DFT results

1. Ag3RuCl6 (space group P-1): r2SCAN+rVV10 density 4.88 g/cm³, energy above competing phases 49 meV/atom, cohesive energy 3.09 eV/atom
2. orthorhombic AlWO₅ (space group C222₁, #20): HSE06+D3 theoretical least direct gap 1.51 eV, density 6.33 g/cm³
3. tetragonal CuMgNi₂O₄ (space group I4/mcm, #140): r2SCAN+U volume 9.3 Å³/atom
4. CoTi2Te5 (space group P3m1): r2SCAN+rVV10 volume 25.8 Å³/atom
5. L21 Co₂MnSi, double counting: fixed, kelvin: 600: r2SCAN+DMFT at 600 K with a fixed double counting, paramagnetic paramagnet's gap by DMFT 0.0 eV, paramagnet's largest lasting local moment along one axis by DMFT 3.20 μB, largest instantaneous local moment along one axis by DMFT 3.45 μB [experiment: Co2MnSi (full-Heusler, Fm-3m): band gap = 0 eV (metallic, no gap)]
6. BaMnZn2GeAs (space group Cmcm): r²SCAN shear modulus 31 GPa, Young's modulus 78 GPa
7. orthorhombic Mg₅Zn₂NiTe₈ (space group Imm2, #44): r²SCAN theoretical band gap with spin-orbit coupling 0.48 eV
8. MnPtGe (space group Pnma): r²SCAN volume 16.2 Å³/atom
9. monoclinic La₂PNSe₄ (space group P2₁, #4): r2SCAN+rVV10 energy above competing phases 98 meV/atom
10. rhombohedral Bi₂PoTeSe (space group R-3m, #166): r2SCAN+rVV10 bulk modulus 32 GPa
11. monoclinic Ag₄PtSe₃ (space group P2₁/c, #14), compare: mixture: PBEsol against the same mixture relaxed again energy in PBEsol above the mixture of its competing phases 69 meV per atom
12. monoclinic AgMnSbO₄F₂ (space group P2₁/c, #14): r2SCAN+U density 5.85 g/cm³, energy above competing phases 14 meV/atom
13. KBa2SrCrTiRu2O12 (space group Cmme): r2SCAN+U magnetic moment 0.15 μB/atom
14. orthorhombic Y₃O₄ (space group Pnma, #62): r²SCAN magnetic moment 0.00 μB/atom
15. tetragonal Sc₂Rh (space group I4/mmm, #139): r²SCAN density 5.51 g/cm³, cohesive energy 5.17 eV/atom, states at Fermi level 0.723 per eV per atom
16. orthorhombic WAs₂ (space group Cmc2₁, #36), spin polarisation off: r2SCAN+rVV10 density 10.90 g/cm³, cohesive energy 4.88 eV/atom, states at Fermi level 0.176 per eV per atom